Computed values

compound  symmetry  system  functional  volume per atom [Å^3/atom]
ordered Sc0.5In0.25Al0.25N  #12  -2.4% strain applied along the [100] axis  BEEF-vdW  11.0